clean Mo(110) vs. amorphous SiO₂ with 4.1 OH/nm², initial uptake of Mo(C6H6)2 after the inhibitor aniline (100 Pa; a full layer wherever it stays), precursor at 10 Pa; transition-state theory on optB88-vdW//r²SCAN+rVV10 (no better than guessing on published processes) (remark: r2SCAN+rVV10 missed its lab check on sticking probabilities; first steps on ideal surfaces, not a film's selectivity; one patch of a glass that a learned potential made; the limits are for a further step that takes 1 s or no time; the slab has a lower form; this approach missed its lab check on selectivity; uptake on Mo(110) is rough; uptake on SiO2 may be too low); lower limit of log10 of the uptake rate on Mo(110) over that on SiO2 (150 °C): -14.9; lower limit of log10 of the uptake rate on Mo(110) over that on SiO2 (250 °C): -12.5; lower limit of log10 of the uptake rate on Mo(110) over that on SiO2 (350 °C): -10.7; upper limit of log10 of the uptake rate on Mo(110) over that on SiO2 (150 °C): -11.6; upper limit of log10 of the uptake rate on Mo(110) over that on SiO2 (250 °C): -6.8; upper limit of log10 of the uptake rate on Mo(110) over that on SiO2 (350 °C): -3.6